Computed values

DFT-PBEsol run on Pt4Zn11Al in I4/mmm finished: shear modulus μ = 48 GPa, elastic modulus (E) = 129 GPa